First-principles data

Pd2Te2SeS in P3m1, sheet, 3 layers
functional: HSE06+D3(BJ)
density of states within about 0.2 eV of the Fermi energy: 0.302 states/eV per atom

ordered Ga<sub>0.5</sub>Al<sub>0.5</sub>As<sub>0.5</sub>Sb<sub>0.5</sub> in Pmm2, (100) slab, 18.8 Å film
functional: hybrid DFT (HSE06)
surface energy per unit area: 0.63 J m-2

Mo2Co3Pt4 in C2/m
functional: DFT-PBEsol
crystal density: 15.76 g/cm³
mean nearest-neighbour distance: 2.565 Å
cell length a: 8.583 Å
unit-cell parameter b: 3.765 Å
c-axis length: 7.958 Å
β (conventional cell): 109.6 deg

NaAgF2 in C2/m, (100) surface, 10.9 Å film
functional: hybrid DFT (HSE06)
mean nearest-neighbour distance: 2.097 Å
extent of the slab's atomic coordinates along the surface normal: 9.286 Å
minimum distance between any two atoms: 2.039 Å

SnHfNb<sub>2</sub>S<sub>8</sub> in P2/m, neutral Nb vacancy (site 1 of 2), 24-atom cell
functional: HSE06+D3(BJ)
remark: doubtful: the cell, or its vacuum, may be too small for this result
density of states within about 0.4 eV of the Fermi energy: 0.328 states/eV per atom

Ir<sub>2</sub>Pt, (010) surface slab, about 12 Å thick
functional: hybrid DFT (HSE06)
density of states within about 0.2 eV of the Fermi energy: 0.743 states/eV per atom

AlIn<sub>5</sub>Sb<sub>6</sub> in P31m
functional: hybrid DFT (HSE06)
m<sub>h</sub>* (harmonic average over directions): 0.098 m_e
mixing energy relative to InSb and AlSb in the P63mc structure: 2.041 meV/atom

ordered Ga<sub>0.5</sub>In<sub>0.5</sub>As in Pmc2<sub>1</sub>, (110) slab, 10.7 Å film
functional: optB88-vdW
calculated E<sub>gap</sub>: 0.77 eV
expt.: bulk Ga0.5In0.5As (alloy, F-43m): band gap 0.81 eV

Mg6Sn5Bi in Immm, (001) surface, 7.2 Å film
functional: DFT (r2SCAN)
remark: doubtful
density of states within about 0.2 eV of the Fermi energy: 0.394 states/eV per atom

Ag<sub>3</sub>MnP<sub>2</sub>O<sub>8</sub> in P-1, neutral P vacancy, 42-atom cell, from the pure elements
functional: DFT (r2SCAN)
remark: doubtful
formation energy E<sub>f</sub>: 10.48 eV

Ca<sub>2</sub>Cu<sub>3</sub>Ga in P6<sub>3</sub>/mmc, (10-10) slab, 4.6 Å film
functional: DFT (r2SCAN)
density of states within about 0.2 eV of the Fermi energy: 0.619 states/eV per atom

Pd<sub>3</sub>CuZn<sub>2</sub> in P4/mmm, neutral Zn-on-Pd antisite (next to 4 Cu, 6 Pd and 4 Zn), 24-atom cell, from the pure elements
functional: r2SCAN-L
remark: doubtful: it includes the strain energy of another functional's geometry
formation energy E<sub>f</sub>: 0.80 eV

MgY<sub>2</sub>Ag in P4/mmm, (110) slab, 10.4 Å film
functional: PET-OMat-S (machine-learned potential)
surface energy per unit area: 0.87 J m-2

Ti<sub>2</sub>MnFe in P4/mmm
functional: DFT (r2SCAN)
remark: doubtful
formation energy per atom: -0.19 eV/atom

Sc<sub>3</sub>SiN in P4/mbm
functional: DFT (LDA)
remark: doubtful: it includes the strain energy of another functional's geometry
formation energy per atom: -1.35 eV/atom

Y<sub>3</sub>IrAu<sub>2</sub>In<sub>3</sub> in P-62m, (10-10) slab, 6.6 Å film
functional: DFT (r2SCAN)
mean nearest-neighbour distance: 2.812 Å
extent of the slab's atomic coordinates along the surface normal: 4.876 Å
minimum distance between any two atoms: 2.703 Å